First-principles data

When rhombohedral NbReO$_{6}$ (R3) is calculated with r2SCAN+rVV10, the density is 5.99 g/cm³, the energy above competing phases is 15 meV/atom and the cohesive energy is 6.18 eV/atom.
We ran r2SCAN+rVV10 on monoclinic GaMoO$_{4}$ (C2/m) and found that its density is 6.16 g/cm³, its energy above competing phases is -10 meV/atom and its cohesive energy is 5.55 eV/atom.
When orthorhombic LuIrSi (Pnma) is calculated with r2SCAN+rVV10, the density is 12.99 g/cm³, the energy above competing phases is -89 meV/atom, the cohesive energy is 6.85 eV/atom and the states at Fermi level is 0.28 per eV per atom.
When orthorhombic Ba$_{2}$MgP$_{2}$ (Ibam) is calculated with r2SCAN+rVV10, the density is 4.04 g/cm³, the energy above competing phases is -18 meV/atom and the cohesive energy is 3.89 eV/atom.
When NiGa (P6/mmm) is calculated with r2SCAN, the density is 7.69 g/cm³, the energy above competing phases is -2 meV/atom, the cohesive energy is 4.15 eV/atom and the states at Fermi level is 0.36 per eV per atom.
We ran r2SCAN+rVV10 on cubic Ba$_{2}$MgCl$_{6}$ (Fm-3m) and found that its density is 3.79 g/cm³, its energy above competing phases is 51 meV/atom and its cohesive energy is 4.28 eV/atom.
We ran r2SCAN on tetragonal CaOs$_{2}$P$_{2}$ (I4/mmm) and found that its density is 9.88 g/cm³, its cohesive energy is 5.73 eV/atom and its states at Fermi level is 0.256 per eV per atom.
When tetragonal Li$_{2}$CuH$_{2}$ (I4/mmm) is calculated with r2SCAN, the density is 3.01 g/cm³, the energy above competing phases is 162 meV/atom, the cohesive energy is 2.56 eV/atom and the states at Fermi level is 0.13 per eV per atom.